First-principles data

monoclinic NpRb<sub>2</sub>Cl<sub>4</sub>F<sub>2</sub> (C2/m) by r2SCAN+rVV10 -> density-of-states mass of conduction electrons 12 m₀, conduction band effective density of states N<sub>c</sub> at room temperature 1.1e+21 cm^-3, separation between the lowest conduction band and the next one of the same spin 0.00 eV, absolute energy difference between the majority- and minority-spin conduction band edges 0.38 eV, hole effective mass m<sub>h</sub>* 35 m₀, hole density-of-states effective mass 16 m₀
trigonal RhNaK<sub>2</sub>Cl<sub>6</sub> (P-3m1) by r2SCAN+rVV10 -> density-of-states mass of conduction electrons 4.2 m₀, conduction band effective density of states N<sub>c</sub> at room temperature 2.2e+20 cm^-3, splitting between the lowest and second-lowest conduction bands 0.36 eV, hole effective mass m<sub>h</sub>* 5.2 m₀, hole density-of-states effective mass 8.6 m₀, effective density of states for holes at room temperature 6.3e+20 cm^-3
ZnInVCl6 (C2) by r2SCAN+U+rVV10 -> density-of-states mass of conduction electrons 1.6 m₀, conduction band effective density of states N<sub>c</sub> at room temperature 5e+19 cm^-3, separation between the lowest conduction band and the next one of the same spin 1.44 eV, absolute energy difference between the majority- and minority-spin conduction band edges 1.32 eV, hole effective mass m<sub>h</sub>* 0.88 m₀, hole density-of-states effective mass 0.80 m₀
monoclinic Cs<sub>2</sub>PtC<sub>4</sub>N<sub>4</sub>Br<sub>2</sub> (C2/c) by DFT-r2SCAN -> density-of-states mass of conduction electrons 3.5 m₀, conduction band effective density of states N<sub>c</sub> at room temperature 1.7e+20 cm^-3, splitting between the lowest and second-lowest conduction bands 0.00 eV, hole effective mass m<sub>h</sub>* 5.7 m₀, hole density-of-states effective mass 7.6 m₀, effective density of states for holes at room temperature 5.2e+20 cm^-3
monoclinic Fe<sub>2</sub>LuO<sub>4</sub> (Pm) by r2SCAN+U -> density-of-states mass of conduction electrons 10 m₀, conduction band effective density of states N<sub>c</sub> at room temperature 8.2e+20 cm^-3, separation between the lowest conduction band and the next one of the same spin 0.05 eV, hole effective mass m<sub>h</sub>* 6.2 m₀, hole density-of-states effective mass 10 m₀, effective density of states for holes at room temperature 8e+20 cm^-3
orthorhombic KCdF3 (Pnma) by DFT-r2SCAN -> density-of-states mass of conduction electrons 0.50 m₀, conduction band effective density of states N<sub>c</sub> at room temperature 8.8e+18 cm^-3, splitting between the lowest and second-lowest conduction bands 2.03 eV, hole effective mass m<sub>h</sub>* 1.3 m₀, hole density-of-states effective mass 7.4 m₀, effective density of states for holes at room temperature 5.1e+20 cm^-3
orthorhombic PtPb<sub>2</sub>O<sub>4</sub> (Pbam) by DFT-r2SCAN -> density-of-states mass of conduction electrons 0.37 m₀, conduction band effective density of states N<sub>c</sub> at room temperature 5.7e+18 cm^-3, splitting between the lowest and second-lowest conduction bands 0.36 eV, hole effective mass m<sub>h</sub>* 1.8 m₀, hole density-of-states effective mass 3.7 m₀, effective density of states for holes at room temperature 1.8e+20 cm^-3
trigonal Al<sub>2</sub>CaGe<sub>2</sub>O<sub>8</sub> (P-3) by DFT-r2SCAN -> density-of-states mass of conduction electrons 0.45 m₀, conduction band effective density of states N<sub>c</sub> at room temperature 7.6e+18 cm^-3, splitting between the lowest and second-lowest conduction bands 2.00 eV, hole effective mass m<sub>h</sub>* 10 m₀, hole density-of-states effective mass 15 m₀, effective density of states for holes at room temperature 1.4e+21 cm^-3
TlFe(SeO4)2 (R-3) by r2SCAN+U -> density-of-states mass of conduction electrons 13 m₀, conduction band effective density of states N<sub>c</sub> at room temperature 1.1e+21 cm^-3, separation between the lowest conduction band and the next one of the same spin 0.01 eV, hole effective mass m<sub>h</sub>* 6.8 m₀, hole density-of-states effective mass 16 m₀, effective density of states for holes at room temperature 1.5e+21 cm^-3
Ni2FeGeO6 (P1) by r2SCAN+U -> density-of-states mass of conduction electrons 6.5 m₀, conduction band effective density of states N<sub>c</sub> at room temperature 4.2e+20 cm^-3, separation between the lowest conduction band and the next one of the same spin 1.38 eV, hole effective mass m<sub>h</sub>* 4.7 m₀, hole density-of-states effective mass 6.6 m₀, effective density of states for holes at room temperature 4.3e+20 cm^-3
tetragonal Rh<sub>2</sub>ZrHfLi<sub>2</sub>Ge<sub>2</sub> (P-4m2) by DFT-r2SCAN -> density-of-states mass of conduction electrons 2.9 m₀, conduction band effective density of states N<sub>c</sub> at room temperature 1.2e+20 cm^-3, splitting between the lowest and second-lowest conduction bands 0.00 eV, hole effective mass m<sub>h</sub>* 0.98 m₀, hole density-of-states effective mass 3.4 m₀, effective density of states for holes at room temperature 1.6e+20 cm^-3
rhombohedral TiCr<sub>2</sub>MnSe<sub>6</sub> (R3) by DFT-r2SCAN -> density-of-states mass of conduction electrons 3.3 m₀, conduction band effective density of states N<sub>c</sub> at room temperature 1.5e+20 cm^-3, separation between the lowest conduction band and the next one of the same spin 0.08 eV, absolute energy difference between the majority- and minority-spin conduction band edges 0.56 eV, hole effective mass m<sub>h</sub>* 0.90 m₀, hole density-of-states effective mass 2.3 m₀